Q: What does r²SCAN give for YRh6Sb4 (space group #187)?
A: The bulk modulus B is 168 GPa.

Task: estimate the r²SCAN+U result for Ba7W16SbO48 (space group P1).
Answer: bulk modulus B 78 GPa

Q: What does r²SCAN give for FeCoNi3 (space group #63)?
A: The bulk modulus B is 212 GPa.

Task: estimate the r²SCAN result for Sr3Pd2Cu3 (space group #63).
Answer: bulk modulus B 47 GPa

Task: estimate the r²SCAN result for Ti2WSi2 (space group #127).
Answer: bulk modulus B 192 GPa

Q: What does r²SCAN+rVV10 give for Y4BeBr5 (space group #12)?
A: The bulk modulus B is 32 GPa.

Task: estimate the r²SCAN result for Hf2PSe2 (space group #166).
Answer: bulk modulus B 38 GPa

Q: What does r²SCAN give for MnFe4Al3 (space group #123)?
A: The bulk modulus B is 129 GPa.

Q: What does PBEsol give for Hf3C2O (space group C2/m)?
A: The bulk modulus B is 235 GPa.

Q: What does r²SCAN give for CaB2C6 (space group #191)?
A: The bulk modulus B is 141 GPa.

Task: estimate the r²SCAN result for Y15WO18(O2)7 (space group Cm).
Answer: bulk modulus B 148 GPa

Task: estimate the r²SCAN result for SrMg4In8 (space group I4/mmm).
Answer: bulk modulus B 42 GPa

Q: What does r²SCAN give for Tb2MgPt2 (space group #127)?
A: The bulk modulus B is 98 GPa.

Task: estimate the r²SCAN+rVV10 result for Ca8In3 (space group #2).
Answer: bulk modulus B 28 GPa

Task: estimate the r²SCAN result for HfNi6Si4 (space group #187).
Answer: bulk modulus B 207 GPa

Task: estimate the r²SCAN result for Nb4GaSnC2 (space group #187).
Answer: bulk modulus B 178 GPa

Q: What does PBEsol give for NbCrSi (space group #189)?
A: The bulk modulus B is 227 GPa.

Q: What does r²SCAN+rVV10 give for AuSc3O6 (space group #2)?
A: The bulk modulus B is 186 GPa.

Task: estimate the r²SCAN+U result for SrLaFeO4 (space group #129).
Answer: bulk modulus B 144 GPa

Q: What does r²SCAN+rVV10 give for Ba3Te2Cl (space group #139)?
A: The bulk modulus B is 31 GPa.

Task: estimate the r²SCAN result for zinc-blende BePo.
Answer: bulk modulus B 51 GPa

Task: estimate the r²SCAN result for Ni7GeAs2 (space group #139).
Answer: bulk modulus B 184 GPa

Q: What does r²SCAN+rVV10 give for Sc4AuGa3 (space group Pm)?
A: The bulk modulus B is 89 GPa.

Task: estimate the r²SCAN result for Ho6Cu2Al (space group Immm).
Answer: bulk modulus B 59 GPa